Computed values

When monoclinic Mo$_2$ReSSe$_5$ (space group Cm) is calculated with rVV10, the density of states within about 0.2 eV of the Fermi level is 0.536 states/eV per atom.
We ran SevenNet-0 (machine-learned potential) on the (010) surface of HfRh6Al5 (space group Cmmm) (12.6 Å film) and found that its surface energy is 1.6 J/m2.
When the (11$\bar{2}$0) facet of rhombohedral Ge$_3$Si$_6$C (space group R3m) (5.6-Å-thick slab) is calculated with DFT-PBEsol (remark: doubtful: the cells may differ in a second way, such as a distortion that only some of them made, so their differences needn't come from the stated change), the density of states within about 0.2 eV of the Fermi level is 0.289 states/eV per atom.
When Ti8Co5Ir3 (space group I4/mmm) is calculated with HSE12, the density of states within about 0.4 eV of the Fermi level is 0.322 states/eV per atom, the spin polarisation near the Fermi level is 69.47 % and the largest spin moment on one atom is 1.899 μB.
When the (001) facet of orthorhombic HfRhAs (space group Pnma) (11.3-Å-thick slab) is calculated with DFT-HSE06, the work function is 4.0 eV.
We ran DFT-r2SCAN on tetragonal Sc$_2$Ti$_2$Sn$_2$O (space group I4/mmm) and found that its lattice constant a is 4.153 Å, its lattice constant c is 14.91 Å, its density is 5.668 g/cm³, its mean distance to the nearest neighbour is 2.410 Å and its shortest distance between two atoms is 2.077 Å.
We ran DFT-r2SCAN on a neutral Al-on-Nb antisite defect in cubic MgNbRuAl (space group F$\bar{4}$3m) (supercell of 32 atoms) and found that its mean outward shift of the defect site's first shell of neighbours is -0.016 Å and its largest shift of a host atom is 0.083 Å.
When a neutral Sn-site vacancy (14-fold site) in tetragonal Nb$_4$Sn$_3$ (space group I4/mmm) (supercell of 35 atoms) is calculated with DFT-PBEsol, the density of states within about 0.4 eV of the Fermi level is 0.628 states/eV per atom.